First-principles data

SiGe (I-4m2) by PET-OMat-S (machine-learned potential) → volume 17 Å³ per atom
Co₆AgRu₂Al₆ (Fmmm) by PET-OMat-S (machine-learned potential) → volume 13 Å³ per atom